Simulation summary

formula; symmetry; system; functional; remark; result
orthorhombic SiP2; Pnma; sheet, 3 layers; r2SCAN+rVV10; -; ionization potential 5.82 eV
intermetallic MnAu₇; C2/m; Ni_Mn center, 1 in every 4 substituted; PBEsol; -; "lattice constant a 5.727 Å; lattice constant b 5.720 Å; lattice constant c 8.585 Å; mean distance from the doped site to its 12 nearest neighbours 2.815 Å; change in volume per atom -0.724 %"
K₂ThAu₂Te₄ (potassium thorium gold telluride); C2/m; Bi_Te center (next to 2 Au), 1 in every 16 substituted; r2SCAN; -; "lattice constant a 17.35 Å; lattice constant b 4.555 Å; lattice constant c 8.470 Å; mean distance from the doped site to its 2 nearest neighbours 2.761 Å; change in volume per atom -0.268 %"
PbCuAsO₄; P-1; -; r2SCAN; -; "lattice constant a 4.866 Å; lattice constant b 5.845 Å; lattice constant c 7.996 Å"
intermetallic YPt₂Zn; P4/mmm; Zn_Y× center, 32-site supercell, all Δμ = 0 relative to the elemental phases; MACE-MPA-0 (machine-learned potential); -; defect formation energy 1.91 eV
intermetallic SrMg₂Pt; R3m; (11-20) face, 13.8 Å slab; vdW-DF3-opt1; doubtful; density of states within about 0.2 eV of the Fermi level 0.544 states/eV per atom
intermetallic Mg₃PdIn; C2/m; (001) face, 8.7 Å slab; PBEsol; -; work function 4.02 eV
MoWSTeSe₂; Cm; -; PET-OMat-S+D3(BJ) (machine-learned potential); -; volume 20.7 Å³ per atom
intermetallic MgZr₃Pd₁₂; P4/mmm; v_Pd× center (site 2 of 5), supercell size: 32 atoms; r2SCAN; -; density of states within about 0.4 eV of the Fermi level 0.332 states/eV per atom
Pd₈Si₂P; P-1; Cᵢ× center, 33-site supercell, all Δμ = 0 relative to the elemental phases; PBEsol; -; defect formation energy 2.74 eV
Zr6TiBi2; P-62m; Hf substituting for Zr (14-fold site), 5.56% Hf; r2SCAN+SOC; -; density of states within about 0.4 eV of the Fermi level 0.746 states/eV per atom
intermetallic Sc₄HfAl₂; R-3m; (0001) face, 7.3 Å slab; MS1; -; work function 2.81 eV
LaPt4Au8; I4/mmm; -; MACE-MPA-0 (machine-learned potential); -; energy of formation -0.28 eV per atom
B₄AsP₃; P-43m; -; r2SCAN; -; "onset of strong absorption (10 per μm) 3.672 eV; reflectance at 589 nm 27.06 %; refractive index at 589 nm 3.168; extinction coefficient at 589 nm 0.015; refractive index at 193 nm 3.405; extinction coefficient at 193 nm 4.334"
intermetallic RhNi₄Cu₄; I4/mmm; -; PET-OMat-S (machine-learned potential); -; volume 11.6 Å³ per atom
Cs2ReFBr5; I4mm; (100) surface, 3.7 Å film; HISS; not the ground state; largest spin moment on one atom 1.715 μB
BaAg₄Sb₂ (barium silver antimonide); P4₂/mnm; (001) face, 11.2 Å slab; HSEsol; -; computed band gap 0.00 eV
NpIn3; Pm-3m; Zr substituting for Np, 1 in 8; r2SCAN; doubtful: the moment doesn't fit the electron count, so bands are partly filled on this k-mesh; "net spin moment of the cell 6.859 μB; largest spin moment on one atom 4.084 μB"
W₂Nb₂S₅Te₃; Pm; vanadium incorporated on the Nb sublattice (4-fold site), 1 in every 4 substituted; HSE06+D3(BJ); -; "density of states within about 0.4 eV of the Fermi level 0.148 states/eV per atom; spin polarisation near the Fermi level -10.57 %; net spin moment of the cell 2.171 μB; largest spin moment on one atom 1.772 μB"
Ag5Cu2; R-3m; (11-20) surface, 7.0 Å film; PBEsol; -; work function 4.37 eV
Zr₂Fe₃Si (zirconium iron silicide); P6₃/mmc; -; r2SCAN; -; net moment 0.73 μB per atom
intermetallic TiRh₂; -; (010)-cut slab, ~8 Å thick, outermost Rh replaced by Ni; PBEsol; -; density of states within about 0.2 eV of the Fermi level 0.796 states/eV per atom
Ti₄AlN₃ (titanium aluminum nitride); P6₃/mmc; -; r2SCAN; -; computed gap between filled and empty levels 0.000 eV
intermetallic LuAg₅; C2/m; -; r2SCAN; -; computed band gap 0.00 eV
Co4NiCu2; R-3m; -; PBEsol; -; "transverse speed of sound in a polycrystal 3.219 km/s; elastic Debye temperature 487.1 K"
CaYAgS₃ (calcium yttrium silver sulfide); P2₁/m; (100) face, 21.9 Å slab; HISS; doubtful: it includes the strain energy of another functional's geometry; surface energy 0.90 J/m²
Mg4AuCu2Al; C2/m; -; LDA; -; computed band gap 0.00 eV
GaAlSe₃ (gallium aluminum selenide); -; v_Se× center (next to 2 Al and 1 Ga) in a sheet, supercell size: 60 atoms; HSE06; doubtful; ionization potential 6.10 eV
intermetallic TiCu₂; -; (10-10)-cut slab, ~7 Å thick, outermost Cu replaced by Ag; r2SCAN; -; density of states within about 0.2 eV of the Fermi level 0.927 states/eV per atom
Ba8AuIn2; C2/m; (001) surface, 7.6 Å film; vdW-DF2; doubtful: it includes the strain energy of another functional's geometry; surface energy 0.73 J/m²
chalcopyrite magnesium germanium diphosphide; -; Au_Mg center, 1 in every 10 substituted; HSE06; doubtful: it includes the strain energy of another functional's geometry; substitution energy 2.05 eV
Sr₂Ir₅Ge₄ (strontium iridium germanide); Fmmm; v_Ir× center (site 2 of 3), supercell size: 33 atoms; PBEsol; -; density of states within about 0.4 eV of the Fermi level 0.406 states/eV per atom